{"compound": "LaCuO₂", "space_group": "P6₃/mmc, No. 194", "system": "+0.5% biaxial strain in the (0001) plane", "method": "PET-MAD-S 1.6 (machine-learned potential)", "elastic strain energy [meV atom⁻¹]": 0.441, "⟨σ∥⟩ (tension positive) [GPa]": 0.790}
{"compound": "MgCd3Zn2S6", "space_group": "P3m1", "method": "r2SCAN", "calculated Eg [eV]": 1.97}
{"compound": "TiPtAl2", "space_group": "P4/mmm", "method": "LAK", "volume per atom [Å3/atom]": 15.5}
{"compound": "VMoS₂Se₂", "space_group": "P-6m2, No. 187", "method": "rVV10", "elastic modulus C13 [GPa]": 16.40, "elastic modulus C33 [GPa]": 50.11, "elastic modulus C44 [GPa]": 11.70, "largest atomic spin magnetic moment [μB]": 0.766, "Poisson's ratio (Hill)": 0.257}
{"compound": "TaPt₂SSe₅", "space_group": "P3m1, No. 156", "system": "+1.6% biaxial strain in the (0001) plane, other dimensions held", "method": "HSE12+SOC", "calculated Eg [eV]": 0.00}
{"compound": "PtSiP₂", "space_group": "P-4m2, No. 115", "method": "r²SCAN-L", "volume per atom [Å3/atom]": 18.4}
{"compound": "CoPd₃", "space_group": "P4/mmm, No. 123", "system": "-1% biaxial strain in the (001) plane", "method": "SOGGA", "remark": "doubtful", "avg. Fermi velocity vF [10⁵ m/s]": 3.699}
{"compound": "Sc₆Ni₂PdZn₃", "space_group": "Cmmm, No. 65", "method": "PBEsol", "density of states N(E) averaged over approximately EF ± 0.4 eV [states/eV per atom]": 0.716, "Hill shear modulus [GPa]": 44.59, "Young's modulus (Voigt–Reuss–Hill average) [GPa]": 116.3, "max. Γ phonon freq. (computed cell) [1/cm]": 256.8, "alloy formation enthalpy from the P4/mmm parent compounds Sc₂NiZn and Sc₂PdZn [meV atom⁻¹]": 5.999, "Poisson's ratio (Hill)": 0.305}
{"compound": "Tl₂BiAsTe₄", "space_group": "P2/m, No. 10", "method": "PET-OMat-S (machine-learned potential)", "ΔHf [eV atom⁻¹]": -0.20}
{"compound": "Ti₂Ag", "space_group": "I4/mmm, No. 139", "method": "LAK", "volume per atom [Å3/atom]": 18.1}
{"compound": "MnAu₄", "space_group": "I4/m, No. 87", "method": "HISS", "calculated Eg [eV]": 0.00}
{"compound": "InGa₃PSb₃", "space_group": "Amm2, No. 38", "method": "PET-MAD-S 1.6 (machine-learned potential)", "Hill shear modulus [GPa]": 26.14, "Young's modulus (Voigt–Reuss–Hill average) [GPa]": 66.56, "Poisson's ratio (Hill)": 0.273, "Vickers hardness predicted by an empirical model [GPa]": 3.947, "polycrystalline longitudinal sound velocity [km/s]": 3.976, "transverse acoustic velocity vT in polycrystalline form [km/s]": 2.221}
{"compound": "RbAuSe", "space_group": "Cmcm", "system": "on the lattice of CsAuSe", "method": "PBEsol", "CBM effective mass [mₑ]": 0.45}
{"compound": "Ga₃AlAs₂Sb₂", "space_group": "R3m, No. 160", "system": "-1% uniaxial strain along [1-100]", "method": "r2SCAN", "remark": "without LO-TO splitting", "maximum zone-center phonon frequency (no LO-TO splitting) [1/cm]": 364}
{"compound": "Pb5S2Se2Te", "space_group": "R3m", "system": "+2% uniaxial strain along [0001]", "method": "MACE-MPA-0 (machine-learned potential)", "elastic strain energy [meV atom⁻¹]": 1.444, "axial stress under uniaxial loading (tensile positive) [GPa]": 0.769}
{"compound": "Mo₃S₃Se₂Te", "space_group": "Cm, No. 8", "system": "-0.75% biaxial strain in the (001) plane", "method": "HSE06+D3(BJ)", "calculated direct gap Eg,dir [eV]": 1.750, "elastic strain energy [meV atom⁻¹]": 1.702, "⟨σ∥⟩ (tension positive) [GPa]": -2.019}
{"compound": "Ra2LaFeO6", "space_group": "Fm-3m", "method": "HSE06", "remark": "not the ground state", "mass density [g/cc]": 8.164, "average nearest-neighbour interatomic distance [angstrom]": 2.147, "a [angstrom]": 8.455, "average distance from the Fe site to its 6 nearest neighbors [angstrom]": 1.875}
{"compound": "CsAg2Cl3", "space_group": "Immm", "method": "HSE06", "calculated direct gap Eg,dir [eV]": 3.652}
{"compound": "SrPb5Te6", "space_group": "C2/m", "method": "PBEsol", "lowest zone-center optical phonon frequency (negative if imaginary) [1/cm]": 34.57}
{"compound": "Cu₂HgSiSSe₃", "space_group": "Cm, No. 8", "method": "HSE06", "ΔHf [eV atom⁻¹]": -0.44}
{"compound": "Mg3ZnZr4Bi4", "space_group": "I4mm", "method": "PBEsol", "ΔHf [eV atom⁻¹]": -0.38}
{"compound": "LaY2LuO6", "space_group": "P3m1", "system": "-1.5% biaxial strain in the (0001) plane, other dimensions held", "method": "r2SCAN", "average nearest-neighbour interatomic distance [angstrom]": 2.272, "shortest center-to-vertex distance in the O coordination polyhedron [angstrom]": 2.183, "distance from O to its farthest first-shell neighbor [angstrom]": 3.178}
{"compound": "CaYB₄", "space_group": "P6/mmm, No. 191", "system": "on the lattice of CaScB4", "method": "BEEF-vdW", "density of states N(E) averaged over approximately EF ± 0.2 eV [states/eV per atom]": 0.261}
{"compound": "TiGeO₄", "space_group": "I4₁/a, No. 88", "method": "r2SCAN", "ε(0)": 27.2}
{"compound": "SrCd₃C₄N₈", "space_group": "R-3m, No. 166", "method": "r2SCAN", "volume per atom [Å3/atom]": 14.1}
{"compound": "aluminum diboride", "space_group": "P6/mmm, No. 191", "method": "r2SCAN", "ρλ along the c-axis [10⁻¹⁶ Ω m²]": 6.733}
{"compound": "AlB2-type titanium diboride", "space_group": "P6/mmm, No. 191", "system": "+2.4% biaxial strain in the (10-10) plane, other dimensions held", "method": "PBEsol", "density of states N(E) averaged over approximately EF ± 0.2 eV [states/eV per atom]": 0.139, "elastic strain energy [meV atom⁻¹]": 19.50, "⟨σ∥⟩ (tension positive) [GPa]": 14.72}
{"compound": "Sr₂LuSbO₆", "space_group": "C2/m, No. 12", "system": "on the lattice of Sr2LuBiO6", "method": "r²SCAN+D3(BJ)-ATM", "calculated Eg [eV]": 3.91}
{"compound": "zinc-blende strontium oxide", "space_group": "F-43m, No. 216", "experiment": "SrO (cubic, Fm-3m): static permittivity 13.3", "method": "r2SCAN", "ε(0)": 6.8}
{"compound": "Ba₃GeO₅", "space_group": "P-43m, No. 215", "method": "SevenNet-l3i5 (machine-learned potential)", "volume per atom [Å3/atom]": 20.0}
{"compound": "MgCd₄Hg₃S₈", "space_group": "P3m1, No. 156", "method": "N12", "volume per atom [Å3/atom]": 24.8}
{"compound": "Cs₂CaCd₂S₄", "space_group": "C2/m, No. 12", "method": "PBEsol", "ΔHf [eV atom⁻¹]": -1.22}